Simulation summary

Calculations on Ga2Se2Te (I41md) (+0.5% uniaxial strain along [001]) with HSE06 yield a calculated bandgap of 2.6 eV. Calculations on NiCu3Ag2 (P-3m1) (+2% uniaxial strain along [0001]) with PET-OMAD-S (machine-learned potential) yield a mean atomic volume of 13 Å³/atom. With r2SCAN, we obtain for PbAgBr3 (Pm) (+2.4% biaxial (001) strain at constant perpendicular cell length) a lowest zone-centre optic mode frequency (negative when imaginary) of 14.57 cm⁻¹, an average ε_∞ of 3.913 and a directionally averaged long-wavelength refractive index of 1.978. With PBEsol, we obtain for Bi2Co2VTi (P-4m2) a formation energy from the elements of -0.1 eV atom⁻¹. Calculations on ScIn2YN4 (Pm) with PBEsol yield a calculated minimum vertical band gap of 1.148 eV. With r2SCAN, we obtain for Hf6N2O (P-31m) an a of 5.575 angstrom, a c of 5.110 angstrom, a density ρ of 13.46 g/cm^3, an average nearest-neighbour interatomic distance of 2.243 angstrom, a shortest Hf nearest-neighbour distance of 2.238 angstrom and a maximum first-shell Hf–neighbour separation r_max of 2.278 angstrom. With HSE06, we obtain for Lu2N (R-3m) a Debye temperature (elastic) of 260.1 K. Calculations on Ga2NAs (R3m) (at 6 GPa) with HISS yield a density of states N(E) averaged over approximately E_F ± 0.2 eV of 0.070 states/eV per atom. With DSH, we obtain for calcium peroxide (Immm) (-1.5% (100) biaxial strain) a calculated bandgap of 6.4 eV. With rMS-RPBEl, we obtain for MgNbRuNi (F-43m) a density of states N(E) averaged over approximately E_F ± 0.2 eV of 0.845 states/eV per atom and an average band velocity magnitude at E_F of 3.248 10⁵ m/s. With HISS+SOC, we obtain for InSc3O (Pm-3m) a density of states N(E) averaged over approximately E_F ± 0.2 eV of 0.574 states/eV per atom. Calculations on Ag2Ga2STe3 (C2) (at 1.5 GPa) with HISS+SOC yield a calculated minimum vertical band gap of 1.774 eV. With optB86b-vdW, we obtain for Zr6AlGa2N3 (C2/m) a calculated bandgap of 0.0 eV. With PBEsol, we obtain for CuW2Ta2 (C2/m) a lowest zone-centre optic mode frequency (negative when imaginary) of 71.27 cm⁻¹. Calculations on SrZn2F6 (C2/m) with DD-r²SCANH yield a calculated minimum vertical band gap of 11.02 eV. Calculations on sodium hydrogen selenide (P21/m) with rSCAN yield an average electron effective mass of 0.30 m₀. With WC, we obtain for LaNaTe2 (R3m) a hole effective mass (harmonic mean over directions) of 0.508 m₀. With r2SCAN, we obtain for ZnCd2CaTe4 (R3m) a mean atomic volume of 35 Å³/atom. With GLLB-SC, we obtain for GaIn2N3 (P-3m1) (same cell size and shape as Sc2GaN3) (remark: doubtful) a hole effective mass (harmonic mean over directions) of 0.724 m₀. With r2SCAN, we obtain for Sc4As3S (Cmmm) (-1% biaxial strain in the (001) plane) a maximum first-shell Sc–neighbour separation r_max of 2.705 angstrom and a strain perpendicular to the (001) plane of 0.595 %. Calculations on D019 WCo3 (P63/mmc) (+1.5% biaxial strain in the (10-10) plane) with CHGNet 0.3.0 (machine-learned potential) (remark: without LO-TO splitting) yield a highest optical phonon frequency at Γ of 189 cm⁻¹. With r2SCAN, we obtain for Ta2PtAl3 (R-3m) (on the lattice of Ta2CoAl3) a density of states N(E) averaged over approximately E_F ± 0.2 eV of 0.376 states/eV per atom, an unscreened plasma energy averaged over polarisation directions of 4.084 eV, a basal-plane Drude plasma energy ħω_p of 3.924 eV, a c-axis Drude plasma frequency of 4.387 eV, an orientation-averaged ρλ product of 15.86 10⁻¹⁶ Ω m² and an in-plane ρ_0 × λ (⊥ c) of 16.79 10⁻¹⁶ Ω m². Calculations on Au2AgNaSe2 (C2/m) with HSE06 yield a calculated minimum vertical band gap of 2.534 eV. With AM05, we obtain for VMoF6 (R-3) a net spin moment of 0.6 μB per atom.